Relaxed structures from a DFT study of the aqueous equilibrium [Sn(C6H4O2)(H2O)2] ⇌ [Sn(C6H4O2)(OH)]⁻ + H2O + H⁺; ligand, in any protonation state: catecholate

They can include metastable forms and fragments. Learned potentials proposed many of the starting structures.

A dissolved species (6 C, 5 H, 3 O and 1 Sn atoms, charge -1, singlet), relaxed in B3LYP-D4 in a continuum of water:
15
pbc="F F F"
Sn 1.582 1.296 2.478
O -0.407 1.184 1.649
C -0.44 0.603 0.433
C -1.637 0.334 -0.243
C -1.623 -0.268 -1.512
C -0.407 -0.604 -2.112
C 0.801 -0.339 -1.447
C 0.803 0.261 -0.181
O 1.939 0.539 0.49
H -2.583 0.602 0.237
H -2.567 -0.47 -2.025
H -0.389 -1.072 -3.1
H 1.76 -0.597 -1.907
O 1.389 -0.691 3.179
H 1.779 -0.778 4.063

A dissolved species (6 C, 7 H, 4 O and 1 Sn atoms, charge -1, singlet), relaxed in B3LYP-D4 in a continuum of water:
18
pbc="F F F"
Sn -1.903 2.554 -0.113
O 1.545 1.203 0.54
C 1.004 0.042 0.071
C 1.598 -1.168 0.449
C 1.102 -2.393 -0.012
C -0.009 -2.41 -0.861
C -0.604 -1.204 -1.249
C -0.111 0.04 -0.814
O -0.657 1.19 -1.245
H 2.46 -1.132 1.121
H 1.58 -3.325 0.299
H -0.415 -3.358 -1.225
H -1.468 -1.201 -1.919
O -2.102 1.201 1.486
O -0.131 3.191 0.896
H 0.204 4.019 0.517
H -2.978 0.785 1.478
H 0.886 1.965 0.58

A dissolved species (6 C, 5 H, 3 O and 1 Sn atoms, charge -1, singlet), relaxed in B3LYP-D4 in a continuum of water:
15
pbc="F F F"
Sn 0.033 -0.965 -3.176
O -0.985 -1.386 -1.316
C -0.434 -0.756 -0.26
C -1.006 -0.783 1.019
C -0.393 -0.117 2.092
C 0.8 0.583 1.891
C 1.384 0.621 0.615
C 0.784 -0.038 -0.466
O 1.313 -0.03 -1.706
H -1.94 -1.334 1.164
H -0.854 -0.149 3.083
H 1.282 1.104 2.722
H 2.317 1.166 0.444
O -1.082 0.805 -3.471
H -1.22 1.281 -2.636

A dissolved species with 12 outer waters (6 C, 29 H, 15 O and 1 Sn atoms, charge -1, singlet), relaxed in B3LYP-D4 in a continuum of water:
51
pbc="F F F"
Sn 1.111 2.394 -0.579
O -0.858 2.574 -1.489
C -1.215 1.509 -2.233
C -2.497 1.355 -2.773
C -2.817 0.213 -3.527
C -1.855 -0.777 -3.748
C -0.562 -0.629 -3.222
C -0.235 0.504 -2.472
O 0.999 0.701 -1.952
H -3.244 2.131 -2.591
H -3.824 0.105 -3.939
H -2.104 -1.667 -4.331
H 0.203 -1.391 -3.389
O 0.322 1.15 0.955
H 0.686 1.452 1.818
O 2.454 -1.362 -0.988
H 1.87 -1.584 -0.224
H 1.928 -0.662 -1.449
O 2.247 -2.048 3.269
H 1.709 -2.013 4.074
H 1.611 -1.882 2.523
O -2.802 3.329 0.29
H -2.115 3.134 -0.393
H -2.806 2.509 0.823
O 3.675 0.315 2.921
H 3.868 0.327 1.953
H 3.225 -0.548 3.079
O 1.588 2.02 3.323
H 1.17 1.745 4.153
H 2.372 1.419 3.22
O 2.988 0.96 -3.818
H 3.785 1.107 -3.289
H 2.267 0.859 -3.15
O 4.177 0.381 0.197
H 5.084 0.116 -0.016
H 3.597 -0.292 -0.249
O -1.751 -2.75 0.861
H -2.322 -2.218 0.245
H -1.876 -3.681 0.625
O -3.268 -0.979 -0.482
H -2.927 -0.253 0.102
H -3.059 -0.699 -1.389
O -2.288 0.773 1.363
H -1.312 0.916 1.199
H -2.328 0.132 2.106
O 0.708 -1.5 1.124
H 0.52 -0.521 1.051
H -0.15 -1.963 0.994
O -2.318 -1.365 3.201
H -1.525 -1.358 3.759
H -2.104 -1.984 2.466

A dissolved species with 12 outer waters (6 C, 31 H, 16 O and 1 Sn atoms, charge -1, singlet), relaxed in B3LYP-D4 in a continuum of water:
54
pbc="F F F"
Sn 1.707 1.042 -0.914
O -0.359 1.665 -1.158
C -1.04 1.021 -2.126
C -2.411 1.206 -2.338
C -3.074 0.499 -3.354
C -2.365 -0.396 -4.16
C -0.989 -0.589 -3.957
C -0.315 0.112 -2.95
O 1.004 -0.026 -2.713
H -2.954 1.904 -1.695
H -4.145 0.652 -3.509
H -2.877 -0.95 -4.952
H -0.424 -1.285 -4.584
O 1.224 -0.757 0.159
H 1.508 -0.643 1.089
O 0.765 1.913 1.616
H 0.977 2.869 1.721
H 1.322 1.381 2.225
O -3.232 3.464 1.042
H -2.78 2.664 1.41
H -3.422 4.021 1.812
O 2.063 -3.165 -0.431
H 2.994 -3.196 -0.162
H 1.76 -2.225 -0.206
O -1.151 -3.043 2.464
H -1.295 -2.378 1.741
H -0.498 -3.679 2.088
O 0.988 4.633 1.367
H 0.628 5.181 2.081
H 0.249 4.549 0.705
O -1.415 -1.165 0.494
H -0.445 -1.019 0.312
H -1.68 -0.342 0.957
O 0.097 -1.539 4.331
H -0.382 -2.104 3.663
H -0.58 -0.948 4.693
O -1.837 1.255 1.9
H -1.986 1.046 2.835
H -0.879 1.521 1.841
O -0.979 4.182 -0.46
H -0.75 3.26 -0.756
H -1.803 4.054 0.061
O 1.958 -0.181 2.904
H 2.829 -0.335 3.299
H 1.307 -0.668 3.475
O 0.698 -4.78 1.321
H 1.214 -4.217 0.688
H 1.35 -5.086 1.969
O 2.327 -2.308 -3.105
H 1.776 -1.482 -3.022
H 2.213 -2.747 -2.234
O 4.739 -1.042 -2.613
H 4.483 -0.292 -2.056
H 3.885 -1.505 -2.806
